Computed values

monoclinic Mn₂(SO₄)₃ (space group P2₁/c)
functional: r2SCAN+U
nearest-neighbour S–O distance: 1.45 Å
nearest-neighbour Mn–O distance: 1.89 Å

tetragonal La₃ScSn₁₂ (space group P4/mmm)
functional: r²SCAN
nearest-neighbour Sc–Sn distance: 3.22 Å
shortest Sn–Sn distance: 3.22 Å
nearest-neighbour La–Sn distance: 3.38 Å

tetragonal HfNbIn₂ (space group P4/mmm)
functional: r²SCAN
nearest-neighbour Hf–Nb distance: 3.00 Å
shortest In–In distance: 3.00 Å

tetragonal Li₃TiPt₄ (space group I4/mmm)
functional: r²SCAN
nearest-neighbour Li–Pt distance: 2.54 Å
nearest-neighbour Ti–Pt distance: 2.61 Å

monoclinic Mg₅Ag₂Ga₅ (space group C2/m)
functional: r²SCAN
shortest Ga–Ga distance: 2.56 Å
nearest-neighbour Ag–Ga distance: 2.59 Å
nearest-neighbour Mg–Ga distance: 2.82 Å
nearest-neighbour Mg–Ag distance: 2.89 Å

Ni8Al2Sb (space group C2/m)
functional: r²SCAN
nearest-neighbour Ni–Al distance: 2.41 Å
shortest Ni–Ni distance: 2.41 Å
nearest-neighbour Ni–Sb distance: 2.51 Å

Sr3Ir2Sn4 (space group C2/m)
functional: r²SCAN
nearest-neighbour Ir–Sn distance: 2.62 Å
nearest-neighbour Sr–Ir distance: 3.27 Å
nearest-neighbour Sr–Sn distance: 3.43 Å

orthorhombic PuTa₃O₁₀ (space group Fddd)
functional: r2SCAN+U
nearest-neighbour Pu–O distance: 1.82 Å
nearest-neighbour Ta–O distance: 1.83 Å

monoclinic K₂TcI₄Cl₂ (space group C2/m)
functional: r2SCAN+rVV10
nearest-neighbour Tc–Cl distance: 2.36 Å
nearest-neighbour Tc–I distance: 2.74 Å
nearest-neighbour K–Cl distance: 3.20 Å

rhombohedral Li₃TlCl₆ (space group R3)
functional: r²SCAN
nearest-neighbour Li–Cl distance: 2.48 Å
nearest-neighbour Tl–Cl distance: 2.58 Å

Gd3AgGeS7 (space group P63)
functional: r²SCAN
nearest-neighbour Ge–S distance: 2.18 Å
nearest-neighbour Ag–S distance: 2.43 Å
nearest-neighbour Gd–S distance: 2.81 Å

Ca3LaBi3 (space group P213)
functional: r2SCAN+rVV10
nearest-neighbour Ca–Bi distance: 3.21 Å
nearest-neighbour La–Bi distance: 3.24 Å